DFT results

| Crystal | System | Functional | Remark | 2D density of Al(film)···Si(electrode) close contacts [per nm²] | Shortest Al(film)–Si(electrode) distance [angstrom] | Mean interfacial bond length between film Al and electrode Si [angstrom] | 2D density of Al(film)···W(electrode) close contacts [per nm²] | Shortest Al(film)–W(electrode) distance [angstrom] | Mean interfacial bond length between film Al and electrode W [angstrom] |
|---|---|---|---|---|---|---|---|---|---|
| wurtzite Al0.86Sc0.14N(0001) thin film sandwiched between WSi2(110) electrodes under short-circuit conditions | 8 cation planes thick, ordered alloy with zigzag chains of the rarer cation, tetragonal WSi2 strained to fit the film, abrupt single-domain model, at the interface that the polarization points toward | r²SCAN+rVV10 | not checked against measurements; the electrode is strained by up to 7.7%; an electrode reconstructed | 4.9 | 2.53 | 2.60 | 6.6 | 2.71 | 2.95 |